DFT results

bilayer of GaSe-type Ga2SSe (Se-Ga-Ga-S from the bottom) on SnS2 in AbC BaaB stacking, stacking sequence read from the bottom up, capital letters denote anions, lattice-matched by strain
functional: rev-vdW-DF2
remark: not checked against measurements
Δφ (electrostatic potential in vacuum, above minus below): -198.3 mV
interlayer shear mode frequency in the rigid-layer approximation: 15.4 cm^-1
interlayer breathing mode of rigid layers: 29.0 cm^-1

0°-aligned MgBr2-on-SnSe2 heterobilayer in the AbC AbC registry, stacking sequence read from the bottom up, capital letters denote anions, lattice-matched by strain
functional: optB86b-vdW
remark: not checked against measurements
Δφ (electrostatic potential in vacuum, above minus below): 151.6 mV
interlayer shear mode frequency in the rigid-layer approximation: 14.7 cm^-1
interlayer breathing mode of rigid layers: 28.9 cm^-1